Compound & Case & Method & Remark & Result \\
\hline
amorphous oxide of Ga and Zn in the atomic ratio 1:2 & Zn atom (bonded to 4 O; to 3 O without the defect; 1.81 Å from the defect) at an O vacancy (charge 0; the missing O was bonded to 4 Zn; nearest metals Zn at 1.7 Å, Zn at 1.8 Å, Zn at 2.0 Å, Zn at 3.1 Å and Zn at 3.3 Å) & HSE06 on r²SCAN geometries & such values missed their lab check; a learned potential made the glass & C_Q(⁶⁷Zn) 27.2 MHz \\
amorphous In-Zn oxide (In:Zn = 1:2) & Zn atom (bonded to 4 O at 1.95 to 2.07 Å), defect-free, quenched sample 4 & r²SCAN with semicore states & such values missed their lab check; a learned potential made the glass & C_Q(⁶⁷Zn) -25.2 MHz \\
amorphous oxide of In and Zn in the atomic ratio 1:3 & Zn atom (bonded to 4 O; 3.15 Å from the defect) at an O vacancy holding two H (charge 0; as two H on metals; the missing O was bonded to 4 Zn; nearest metals Zn at 1.7 Å, Zn at 2.0 Å, Zn at 2.5 Å, Zn at 3.1 Å and Zn at 3.4 Å) & DFT (r2SCAN) & such values missed their lab check; a learned potential made the glass; includes a lasting rearrangement of the glass & C_Q(⁶⁷Zn) -10.9 MHz; ηQ 0.78 \\
amorphous In-Zn oxide (In:Zn = 1:5) & Zn atom (bonded to 4 O; 2.35 Å from the defect) at an O vacancy holding one H (charge -1; as H on metal; the missing O was bonded to 1 In and 3 Zn; nearest metals Zn at 1.9 Å, Zn at 2.0 Å, Zn at 2.1 Å, In at 2.6 Å and Zn at 3.1 Å) & LAK on r²SCAN geometries & such values missed their lab check; a learned potential made the glass; metals trap two of the electrons, and in HSE06 such forms are almost never as stable as charge +1 & C_Q(⁶⁷Zn) 30.1 MHz \\